Calculated properties

formula  symmetry  system  functional  remark  result
PdRuF₆  R3̄  -1% biaxial strain in the (0001) plane  DFT-HSE06  -  maximum spin magnetic moment on a single atom 1.719 Bohr magnetons
BeInAlTeSe3  P1  at 3 GPa  DFT-r2SCAN  -  maximum first-shell Se–neighbour separation r_max 2.589 Å; relative change in volume ΔV/V0 -5.926 %
Cu₂AuIn₂  P3m1  -  SG4  -  average volume per atom 17.5 Å³/atom
Ca₂PtRh₃  R3̄m  -  DFT-r2SCAN  -  resistivity ρ at 300 K 23.4 micro-ohm cm
LuFBr₂  Immm  -  r²SCAN+rVV10  -  average volume per atom 27.0 Å³/atom
BaGaAlSe₄  P4/nbm  -0.75% biaxial strain in the (001) plane  MACE-MPA-0 (machine-learned potential)  -  elastic strain energy 0.571 meV atom⁻¹; average in-plane normal stress (+ tensile, − compressive) -0.414 GPa
GaSiIO₆  P312  -  DFT-r2SCAN  -  average volume per atom 10.0 Å³/atom
HfZrSe2Te2  C2/m  -  rVV10  -  D(E) averaged from about 0.2 eV below to about 0.2 eV above EF 0.167 states/eV per atom; Hill-averaged shear modulus GH 19.82 GPa; aggregate Young's modulus Y (VRH) 48.59 GPa; Poisson's ratio from the Hill-averaged bulk and shear moduli 0.226
Ti₄CN₂O  P2/m  -  DFT-PBEsol  -  Debye temperature from elastic constants 898.0 K
TaMoCo₄  F4̄3m  -  optB88-vdW  -  average volume per atom 12.2 Å³/atom
TaGa  Cmcm  -  PBEsol+SOC  -  D(E) averaged from about 0.2 eV below to about 0.2 eV above EF 0.210 states/eV per atom
SrThBr₆  R3̄  -  r²SCAN0  -  computed minimum direct energy gap 6.678 eV
Cd₂HgZnSe₄  Amm2  -  DFT-PBEsol  -  formation energy per atom -0.48 eV per atom
MgCd₂HgSe₄  I4̄2m  -  PET-MAD-S 1.6 (machine-learned potential)  without LO-TO splitting  highest phonon wavenumber at q = 0 (without LO–TO splitting) 283 1/cm
Ba₂Al₄Si₃Sn  P4̄m2  -  PBEsol+D3  -  D(E) averaged from about 0.2 eV below to about 0.2 eV above EF 0.372 states/eV per atom
AlBN₂  Pmn2₁  -  HSE06+BSE  -  binding energy E_bind of the lowest momentum-direct exciton 0.352 eV; n at 589 nm including e–h interaction 2.197
HfCoNiSi₃  R3m  +1% biaxial strain in the (0001) plane, other dimensions held  PET-OMAD-S (machine-learned potential)  -  elastic strain energy 2.992 meV atom⁻¹; average in-plane normal stress (+ tensile, − compressive) 3.319 GPa
InGa₃AlAs₅  Imm2  -  TPSSh  -  computed minimum direct energy gap 1.099 eV
PdSe₂Br₂Cl₄  P1̄  -  DFT (LDA)  -  computed bandgap energy 1.34 eV
rock-salt ScSe  -  +0.75% biaxial strain in the (110) plane  DFT-HSE06  -  computed bandgap energy 0.00 eV
MgSnP2  I-42d  +1.2% uniaxial strain along [110]  DFT-PBEsol  -  average volume per atom 24.9 Å³/atom
VSnSSe₃  Cm  -  rVV10  doubtful: it relaxed to a cell whose proportions differ from the given one's by over 8%  formation energy per atom -0.46 eV per atom
BaRhAsO₆  P312  -  DFT-r2SCAN  -  total magnetic moment per atom 0.22 μB per atom
Na₂HgSe₂  I4/mmm  -  r²SCAN+D3(BJ)  -  computed minimum direct energy gap 1.816 eV
CoNi₅Al₂  I4/mmm  -  DFT-HSE06  doubtful  average volume per atom 11.4 Å³/atom
SiTiN₂O  I4mm  -  r²SCAN+rVV10  -  average volume per atom 12.3 Å³/atom
Ti4Pt4SnSi3  P-43m  -  DFT (LDA)  -  computed bandgap energy 0.85 eV
Ba3LaO4  C2/m  -  DFT-PBEsol  -  Debye temperature from elastic constants 318.6 K
ZrTi₃Au₄  P4mm  -  DFT-PBEsol  doubtful  electron-phonon interaction constant lambda 0.250
Sr2SI2  P-3m1  -  optB88-vdW  -  hole effective mass (harmonic mean over directions) 0.680 m_0; Hill-averaged shear modulus GH 11.02 GPa; aggregate Young's modulus Y (VRH) 28.15 GPa; elastic tensor component C11 46.71 GPa; elastic tensor component C12 13.94 GPa
RbMgBiBr6  P312  -  DFT-PBEsol  -  bulk elastic modulus 13 GPa
InGa₄AsN₃Sb  Cm  -  DFT-r2SCAN  -  D(E) averaged from about 0.4 eV below to about 0.4 eV above EF 0.105 states/eV per atom; enthalpy of mixing ΔH_mix from the Cm end members InGa₄As₄Sb and InGa₄N₄Sb 103.8 meV atom⁻¹